At the PBEsol on r2SCAN geometries level, vacancy-assisted Na migration in IrO$_{2}$ (iridium dioxide) [P4$_{2}$/mnm, tetragonal] (on the Ir sublattice, in a pair with one Ir vacancy) (remark: not checked against measurements; a structure wasn't relaxed in its final electronic state; a saddle isn't fully relaxed; activation energies built on it missed their lab check) shows a diffusion barrier along [1$\bar{1}$0] of 3.94 eV, an in-plane (1$\bar{1}$0) migration barrier, upper bound of 4.34 eV, an E$_{m}$ (3D), upper bound of 4.82 eV and a maximum saddle-point energy of the dopant-moving jumps, with the lowest dopant–vacancy pair as zero of 1.49 eV. According to RPBE on r2SCAN geometries, vacancy-assisted Hf migration in VN (vanadium mononitride) [P$\bar{6}$m2, hexagonal] (substituting for V, as a complex with a vacant V site) (remark: not checked against measurements; a structure wasn't relaxed in its final electronic state; activation energies built on it missed their lab check) has an E$_{m}$ in the (001) plane of 2.67 eV, an E$_{m}$ (3D), upper bound of 2.77 eV and a maximum saddle-point energy of the dopant-moving jumps, with the lowest dopant–vacancy pair as zero of 2.06 eV. At the RPBE level, diffusion of the pair of substitutional P and a vacancy on Si sites along the (114)[1-10] symmetric tilt grain boundary in C11b WSi2 (remark: not checked against measurements) shows a migration energy barrier in the [1$\bar{1}$0] direction of 1.25 eV, a migration energy barrier in the [22$\bar{1}$] direction of 2.42 eV, a minimum migration barrier over directions, relative to the bulk value of 0.36 eV and a migration barrier in the easiest direction minus the bulk's, plus the segregation energy of -1.18 eV. According to PBEsol on r2SCAN geometries, diffusion of interstitial Re in NiSi$_{2}$ (nickel disilicide) [Fm$\bar{3}$m, cubic] (remark: not checked against measurements) has a migration barrier in all three dimensions of 4.92 eV and a transition-state solution energy of Re, highest saddle, vs. elemental bulk Re of 5.71 eV. At the PBEsol on r2SCAN geometries level, Co migration by the vacancy mechanism in Ni3Si [Pm-3m] (on Ni's site, paired with a vacancy of Ni) (remark: not checked against measurements; an upper bound; activation energies built on it missed their lab check) shows a migration barrier in all three dimensions of 1.27 eV and a maximum saddle-point energy of the dopant-moving jumps, with the lowest dopant–vacancy pair as zero of 1.27 eV. At the DFT-r2SCAN level, vacancy-assisted Be migration in TiAlN$_{2}$ (titanium aluminum nitride) [I4$_{1}$/amd, tetragonal] (ordered-alloy cell, substitutional defect at N as a complex with a N monovacancy) (remark: not checked against measurements; activation energies built on it missed their lab check) shows a diffusion barrier along [010] of 2.40 eV, an E$_{m}$ (3D), upper bound of 2.46 eV and a maximum saddle-point energy of the dopant-moving jumps, with the lowest dopant–vacancy pair as zero of 1.34 eV. At the optB86b-vdW on r2SCAN geometries level, Si migration by the interstitial mechanism in Nb4N3 [I4/mmm] (remark: not checked against measurements) shows an E$_{m}$ in the (001) plane of 3.53 eV, an E$_{m}$ (3D), upper bound of 3.97 eV and a transition-state solution energy of Si, highest saddle, vs. elemental bulk Si of 6.42 eV. According to optB86b-vdW on r2SCAN geometries, Ca migration by the vacancy mechanism in Ir [Fm-3m] (on Ir's site, paired with a vacancy of Ir) (remark: not checked against measurements) has a migration barrier in all three dimensions of 2.42 eV, a maximum saddle-point energy of the dopant-moving jumps, with the lowest dopant–vacancy pair as zero of 0.67 eV and a binding energy of the solute–vacancy pair (positive values mean binding) of 0.30 eV. At the DFT-PBEsol level, diffusion of the Al self-interstitial along the (01-12) twin boundary in corundum Al2O3 (defect charge +3) (remark: the same calculation in r2SCAN missed its lab check; no finite-size charge correction) shows a migration energy barrier in the [2$\bar{1}$$\bar{1}$0] direction of 2.69 eV, a migration energy barrier in the [01$\bar{1}$$\bar{1}$] direction of 2.13 eV and a minimum migration barrier over directions, relative to the bulk value of 0.78 eV. According to PBEsol on r2SCAN geometries, Pd migration by the vacancy mechanism in NbN [P-6m2] (on Nb's site, paired with a vacancy of Nb) (remark: not checked against measurements; activation energies built on it missed their lab check) has an E$_{m}$ in the (001) plane of 2.31 eV, an E$_{m}$ (3D), upper bound of 3.24 eV and a maximum saddle-point energy of the dopant-moving jumps, with the lowest dopant–vacancy pair as zero of 1.84 eV. At the DFT-r2SCAN level, diffusion of the pair of substitutional Cl and a vacancy on Al sites along the Σ5 (310)[001] symmetric tilt grain boundary in CsCl-type NiAl (remark: not checked against measurements; a path might leave an antisite behind; a lower path may exist) shows a migration energy barrier in the [1$\bar{3}$0] direction of 3.48 eV, a minimum migration barrier over directions, relative to the bulk value of -0.71 eV and a migration barrier in the easiest direction minus the bulk's, plus the segregation energy of -3.09 eV. At the PBEsol on r2SCAN geometries level, diffusion of interstitial Sb in TiSi$_{2}$ (titanium disilicide) [Cmcm, orthorhombic] (b > c > a) (remark: not checked against measurements) shows a diffusion barrier along [001] of 2.43 eV, an E$_{m}$ in the (010) plane of 2.55 eV, an E$_{m}$ (3D), upper bound of 3.86 eV and a transition-state solution energy of Sb, highest saddle, vs. elemental bulk Sb of 8.57 eV. At the RPBE level, diffusion of the interstitial O along the coincidence interface of Al3Sc(111) with N-terminated WC-type TaN(0001) (commensurate 1:4 interface supercell, rotated 0°, TaN strained -1.6%/-1.6%) (remark: the same calculation in r2SCAN missed its lab check; an idealized interface) shows a migration energy barrier in the [10$\bar{1}$] direction of 1.13 eV, a migration energy barrier in the [$\bar{1}$2$\bar{1}$] direction of 1.13 eV, a minimum migration barrier over directions, relative to the bulk value of 0.61 eV and a migration barrier in the easiest direction minus the bulk's, plus the segregation energy of -0.37 eV. According to RPBE on r2SCAN geometries, vacancy-assisted Ru migration in RhAl (rhodium aluminide) [Pm$\bar{3}$m, cubic] (on the Rh sublattice, in a pair with one Rh vacancy) (remark: not checked against measurements; activation energies built on it missed their lab check) has a migration barrier in all three dimensions of 3.68 eV and a maximum saddle-point energy of the dopant-moving jumps, with the lowest dopant–vacancy pair as zero of 3.68 eV. At the optB86b-vdW on r2SCAN geometries level, vacancy-assisted La migration in TaN (tantalum mononitride) [P$\bar{6}$m2, hexagonal] (on the Ta sublattice, in a pair with one Ta vacancy) (remark: not checked against measurements; a structure wasn't relaxed in its final electronic state; activation energies built on it missed their lab check) shows an E$_{m}$ in the (001) plane of 4.28 eV, an E$_{m}$ (3D), upper bound of 4.44 eV and a maximum saddle-point energy of the dopant-moving jumps, with the lowest dopant–vacancy pair as zero of 1.23 eV. At the PBEsol on r2SCAN geometries level, vacancy-assisted Re migration in Al$_{3}$Sc (scandium trialuminide) [Pm$\bar{3}$m, cubic] (on the Al sublattice, in a pair with one Al vacancy) (remark: not checked against measurements; activation energies built on it missed their lab check) shows a migration barrier in all three dimensions of 2.45 eV and a maximum saddle-point energy of the dopant-moving jumps, with the lowest dopant–vacancy pair as zero of 2.45 eV. At the RPBE level, diffusion of interstitial F in rock-salt tantalum monocarbide (path: the lowest for long-range travel) (remark: not checked against measurements) shows an activation barrier for hopping of 1.18 eV, an activation volume for migration (positive when the barrier increases with pressure) of 0.8 Å3, a ∂E$_{m}$/∂ε$_{biax}$ in the (001) plane, tensile strain positive of -26 meV/% and a dE_m/dε (uniaxial stress ∥ [100], tensile ε > 0) of -11 meV/%. At the PBEsol on r2SCAN geometries level, Ir vacancy diffusion in IrAl intermetallic [Pm$\bar{3}$m, cubic] (self-diffusion) (remark: not checked against measurements; activation energies built on it missed their lab check) shows a migration barrier in all three dimensions of 4.93 eV. At the optB86b-vdW on r2SCAN geometries level, vacancy-assisted Zr migration in Ti$_{5}$Si$_{3}$ (pentatitanium trisilicide) [P6$_{3}$/mcm, hexagonal] (on the Ti sublattice, in a pair with one Ti vacancy) (remark: not checked against measurements; a structure wasn't relaxed in its final electronic state; activation energies built on it missed their lab check) shows a diffusion barrier along [001] of 2.80 eV, an E$_{m}$ (3D), upper bound of 3.65 eV and a maximum saddle-point energy of the dopant-moving jumps, with the lowest dopant–vacancy pair as zero of 2.56 eV. At the RPBE on r2SCAN geometries level, diffusion of interstitial Be in Hf (hafnium) [P6$_{3}$/mmc, hexagonal] (remark: not checked against measurements; activation energies built on it missed their lab check) shows a diffusion barrier along [001] of 0.93 eV and a migration barrier in all three dimensions of 1.06 eV. According to DFT-PBEsol, diffusion of the Si self-interstitial along the coincidence interface of C54 TiSi2(001) with N-terminated wurtzite AlN(000-1) (lattice-matched with 4:9 surface cells at a relative rotation of 0.1°, AlN lattice strained 2.5% and 1.9%, lattice parameters ordered a < b < c) (remark: the same calculation in r2SCAN missed its lab check; an idealized interface) has a migration energy barrier in the [110] direction of 1.56 eV, an activation energy for in-plane migration normal to [110] of 1.56 eV, a minimum migration barrier over directions, relative to the bulk value of 1.46 eV and a migration barrier in the easiest direction minus the bulk's, plus the segregation energy of -1.43 eV. According to DFT-r2SCAN, diffusion of the pair of substitutional As and a vacancy on Si sites in bulk tetragonal MoSi2 (remark: this method missed its lab check) has a barrier to migration of 0.91 eV. According to DFT-r2SCAN, diffusion of interstitial Be in Ta$_{4}$N$_{3}$ (tantalum nitride) [I4/mmm, tetragonal] (defect rock salt, vacancies ordered) (remark: not checked against measurements; the ideal crystal is unstable in this method; a lower path may be missing) has an E$_{m}$ in the (001) plane of 4.28 eV, an E$_{m}$ (3D), upper bound of 4.73 eV and a transition-state solution energy of Be, highest saddle, vs. elemental bulk Be of 5.61 eV. According to DFT-r2SCAN, vacancy-assisted Sn migration in Pd$_{2}$Si (palladium silicide) [P$\bar{6}$2m, hexagonal] (on the Pd sublattice, in a pair with one Pd vacancy) (remark: not checked against measurements; an upper bound; activation energies built on it missed their lab check) has an E$_{m}$ in the (001) plane of 1.33 eV and a maximum saddle-point energy of the dopant-moving jumps, with the lowest dopant–vacancy pair as zero of 0.59 eV. At the DFT-r2SCAN level, vacancy-assisted In migration in OsAl intermetallic [Pm$\bar{3}$m, cubic] (on the Al sublattice, in a pair with one Al vacancy) (remark: not checked against measurements; an upper bound; activation energies built on it missed their lab check) shows a migration barrier in all three dimensions of 4.42 eV and a maximum saddle-point energy of the dopant-moving jumps, with the lowest dopant–vacancy pair as zero of 3.91 eV. According to RPBE on r2SCAN geometries, Y migration by the vacancy mechanism in RuTi [Pm-3m] (starting from Y on Ru's site and a vacancy of Ru, whose lowest pair has Y moved to Ti's site) (remark: not checked against measurements; a structure wasn't relaxed in its final electronic state; an upper bound; activation energies built on it missed their lab check) has a migration barrier in all three dimensions of 4.17 eV and a maximum saddle-point energy of the dopant-moving jumps, with the lowest dopant–vacancy pair as zero of 1.73 eV. According to DFT-r2SCAN, diffusion of the B interstitial or interstitialcy along the Σ3 (112)[1-10] symmetric tilt grain boundary in diamond-cubic Si (charge 0) (remark: not checked against measurements) has a migration energy barrier in the [1$\bar{1}$0] direction of 1.09 eV and a migration energy barrier in the [11$\bar{1}$] direction of 1.34 eV. At the RPBE on r2SCAN geometries level, diffusion of interstitial Mn in Ta$_{2}$AlC (tantalum aluminum carbide) [P6$_{3}$/mmc, hexagonal] (remark: not checked against measurements) shows an E$_{m}$ in the (001) plane of 0.26 eV, an E$_{m}$ (3D), upper bound of 5.80 eV and a transition-state solution energy of Mn, highest saddle, vs. elemental bulk Mn of 2.18 eV. According to DFT-r2SCAN, diffusion of the interstitial H along the (101)[010] symmetric tilt grain boundary in θ-CuAl2 (remark: not checked against measurements; a lower structure of the clean boundary exists) has a migration energy barrier in the [010] direction of 0.71 eV, a migration energy barrier in the [$\bar{1}$01] direction of 0.71 eV, a minimum migration barrier over directions, relative to the bulk value of 0.62 eV and a migration barrier in the easiest direction minus the bulk's, plus the segregation energy of 0.48 eV. At the PBEsol on r2SCAN geometries level, Mo migration by the interstitial mechanism in Ta2N [P-31m] (remark: not checked against measurements) shows an E$_{m}$ in the (001) plane of 1.89 eV and a migration barrier in all three dimensions of 2.09 eV. According to r2SCAN+rVV10, diffusion of the Cu vacancy along the coincidence interface of Al-terminated θ-CuAl2(001) with two sheets of graphene (near-coincidence match of 3:20 surface cells, in-plane rotation 15°, misfit accommodated by straining graphene 3.5% and -0.4%) (remark: the same calculation in r2SCAN missed its lab check; an idealized interface) has a migration energy barrier in the [010] direction of 0.66 eV, a migration energy barrier in the [$\bar{1}$00] direction of 0.66 eV, a minimum migration barrier over directions, relative to the bulk value of -0.18 eV and a migration barrier in the easiest direction minus the bulk's, plus the segregation energy of -0.04 eV. According to optB86b-vdW on r2SCAN geometries, vacancy-assisted Cd migration in V$_{2}$N (divanadium nitride) [P$\bar{3}$1m, trigonal] (substituting for V, as a complex with a vacant V site) (remark: not checked against measurements; activation energies built on it missed their lab check) has a migration barrier in all three dimensions of 2.89 eV and a maximum saddle-point energy of the dopant-moving jumps, with the lowest dopant–vacancy pair as zero of 1.20 eV.